According to PBEsol, Ti3MoCN (Imm2) has an enthalpy of formation of -0.91 eV/atom.
According to PET-OMat-S (machine-learned potential), HfMg (P-6m2) has an enthalpy of formation of 0.17 eV/atom.
According to LDA, vanadium(III) nitride (VN) (F-43m, no. 216) has an enthalpy of formation of -1.18 eV/atom. When VN (Fm-3m) is measured, the formation enthalpy is -52 kcal/mol (298 K).
According to LDA, AlIn2N2As (Cm, no. 8) has an enthalpy of formation of -0.34 eV/atom.